DFT results

L12 PdNi$_3$ (space group Pm$\bar{3}$m) was studied in DFT (PBEsol), where its average nearest-neighbor distance ⟨d$_{NN}$⟩ equals 2.536 angstrom, its a equals 3.586 angstrom and its average Ni-site bond length (12 nearest neighbors) equals 2.536 angstrom. Within DFT (PBEsol), N8 Si1 Zr5 (space group R$\bar{3}$m) is found to have an average volume per atom of 12.6 A^3/atom. C2 Si1 Ti1 (space group P3m1) (under uniaxial strain of +0.5% in the [0001] direction) was studied in DFT (PBEsol), where its wavenumber of the lowest-lying optical phonon at the Brillouin zone centre (negative if imaginary) equals 198.5 cm^-1. Within LAK, cubic perovskite strontium hafnate is found to have a Hill shear modulus of 107.3 GPa, an isotropic Young's modulus in the Voigt–Reuss–Hill (VRH) scheme of 267.7 GPa, a C$_{11}$ of 361.2 GPa, a C$_{12}$ of 84.54 GPa and a C$_{44}$ of 90.42 GPa. Experiment gives SrHfO3 (orthorhombic perovskite, Pnma) a shear modulus of 87.9 GPa (ceramic, 298 K, 91% dense, ultrasonic pulse-echo). Experiment gives SrHfO3 (perovskite, Pnma) a Young's modulus of 194 GPa. Within SevenNet-l3i5 (machine-learned potential), CsCl-type AlRu (uniaxial ε_[111] = -3%, ε$_⊥$ = 0) is found to have a wavenumber of the lowest-lying optical phonon at the Brillouin zone centre (negative if imaginary) of 241.6 cm^-1. Ba2 O6 Sn1 Ti1 (space group P4/mmm) ((100) biaxial strain, ε = -0.8%) was studied in DFT (r2SCAN) (remark: doubtful), where its electron effective mass equals 0.72 m0. 211 MAX phase vanadium aluminum carbide ((0001) plane strained biaxially by +2%, remaining dimensions unchanged) was studied in DFT (PBE), where its calculated VBM–CBM gap equals 0.00 eV. Experiment gives unstrained V2AlC (MAX phase, P63/mmc) a band gap of 0 eV (a metal, no gap). Sn2SbTaO6 (space group I4/m) was studied in HSE06@PBE, where its calculated VBM–CBM gap equals 1.49 eV. Within DFT (PBEsol), I3 La5 Si5 (space group C2/m) ((001) biaxial strain, ε = -3%) is found to have an average volume per atom of 27.3 A^3/atom. Mg1 Mn1 Se2 (space group P$\bar{4}$m2) was studied in AM05+U, where its highest spin magnetic moment among all atomic sites equals 4.569 μ_B. A two-dimensional crystal of S1 Se1 Zr1 was studied in DFT (LDA), where its electron affinity equals 5.46 eV. Within DFT (r2SCAN), Ag1 Bi1 O2 (space group R$\bar{3}$m) is found to have a Hill shear modulus of 18.93 GPa, an isotropic Young's modulus in the Voigt–Reuss–Hill (VRH) scheme of 53.39 GPa, a C$_{11}$ of 126.2 GPa, a C$_{12}$ of 63.47 GPa and a C$_{13}$ of 86.65 GPa. Al2 Cu1 Sn1 (space group C2/m) (external pressure of 0.5 GPa) was studied in TPSS, where its DOS within ~0.2 eV of E$_F$ equals 0.371 states/eV per atom and its average v$_F$ equals 10.82 10⁵ m/s. HfZrVN3 (space group Imm2) (+1% biaxial strain in the (001) plane) was studied in DFT (PBEsol), where its magnetic moment per atom equals 0.21 μ_B/atom. Within DFT (PBEsol), C1 Si2 (space group P$\bar{3}$m1) is found to have an average volume per atom of 12.7 A^3/atom. Within DFT (PBE), SnS$_2$ (tin disulfide) (space group I$\bar{4}$2d) ((001) biaxial strain, ε = +2.4%) is found to have an a of 6.286 angstrom, a cell length c of 9.602 angstrom, a density ρ of 3.201 g/cm³, an average nearest-neighbor distance ⟨d$_{NN}$⟩ of 2.435 angstrom, a smallest first-neighbour distance of sulfur of 2.435 angstrom and a longest S bond length in the first coordination shell of 2.435 angstrom. As measured, unstrained SnS2 (P-3m1) has a density of 4.3 g/cm³.